compound	space group	system	method	remark	result	experiment
PbSnO<sub>2</sub>	Pma2	+2% biaxial (001) strain at constant perpendicular cell length	LDA	-	orientationally averaged effective hole mass (harmonic average) 1.221 m₀; elastic strain energy 5.501 meV atom⁻¹; average of the two in-plane principal stresses (tension taken as positive) 2.344 GPa	-
NaLiTa<sub>2</sub>O<sub>6</sub>	Pmm2	-	GGA-PBEsol	doubtful	orientationally averaged effective hole mass (harmonic average) 1.702 m₀	-
GePb<sub>2</sub>O<sub>6</sub>	C222	-	GGA-PBE	doubtful	orientationally averaged effective hole mass (harmonic average) 5.370 m₀	-
Cs2CO3	P63/mcm	-	GGA-PBE	-	orientationally averaged effective hole mass (harmonic average) 2.101 m₀	-
TaVO<sub>5</sub>	Cmcm	-	vdW-DF-cx	doubtful	orientationally averaged effective hole mass (harmonic average) 2.276 m₀	-
YSc<sub>2</sub>AlN<sub>4</sub>	Cm	+1.5% (100) biaxial strain	LDA	doubtful: the gap is so narrow that the bands may be inverted	orientationally averaged effective hole mass (harmonic average) 0.446 m₀	-
In<sub>2</sub>AlPAs<sub>2</sub>	I-4m2	-	LDA	-	orientationally averaged effective hole mass (harmonic average) 0.109 m₀; arithmetic mean of the Voigt and Reuss shear moduli 34.50 GPa; Young's modulus (Voigt–Reuss–Hill average) 88.53 GPa; C11 121.7 GPa; C12 30.30 GPa	-
TiO2-II	Pbcn	-1.5% biaxial strain in the (010) plane	mBJ	-	orientationally averaged effective hole mass (harmonic average) 1.481 m₀	unstrained TiO2 (anatase, I41/amd): hole mass 0.8 m_e (298 K)
willemite-II silicon nitride	I-43d	+3.38% shear, axes [001] and [110]	GGA-PBEsol	doubtful	orientationally averaged effective hole mass (harmonic average) 1.230 m₀	-
TaNbV2O10	Pm	+2.25% shear strain between [010] and [100]	PW91	-	orientationally averaged effective hole mass (harmonic average) 2.546 m₀; elastic strain energy 0.816 meV atom⁻¹; shear stress component 0.881 GPa	-
perovskite potassium zinc fluoride	-	-	r²SCAN	doubtful	orientationally averaged effective hole mass (harmonic average) 1.224 m₀	-
alpha-LiSiNO	-	-	PBE+D3	-	orientationally averaged effective hole mass (harmonic average) 2.175 m₀	-